Computed values

1. Nb6VPt (space group I4/mmm, #139), (100) face, 9.1 Å film: DFT-r2SCAN workfunction 4.41 eV
2. MoP2 (space group Cmc2_1, #36), Se incorporated on the Mo sublattice, 1 in 12: DFT-r2SCAN N(E) within ~0.4 eV of E_F 0.173 states/eV per atom